First-principles data

Task: estimate the DFT (r2SCAN) result for Rh interstitial in a-AlN (charge state +1, averaged over the lowest-energy site in each cell) (remark: this method missed its lab check; a learned potential made the glass).
Answer: d_NN of Rh 2.05 Å